{"compound": "Ni3Rh2Ir2", "space_group": "C2/m", "method": "r2SCAN meta-GGA", "N(EF) with SOC [per eV per atom]": 1.14, "spin-orbit-corrected cohesive energy E_coh [eV per atom]": 5.27}